Task: estimate the PBE+D3 result for cubic Si3N4.
Answer: energy difference ΔE with respect to the P63/m phase 89.33 meV atom⁻¹

Task: estimate the revTPSS result for beta-Ge3N4 (initial structure: P63) (remark: doubtful: it includes the strain energy of another functional's geometry).
Answer: energy difference ΔE with respect to the P63/m phase 0.03 meV atom⁻¹

Q: What does PBEsol give for gamma-Sn3N4?
A: The energy difference ΔE with respect to the P63/m phase is -148.7 meV atom⁻¹.

Task: estimate the SCAN result for SiP2O7 in P21/c (remark: doubtful: it includes the strain energy of another functional's geometry).
Answer: energy difference ΔE with respect to the P63/m phase 54.28 meV atom⁻¹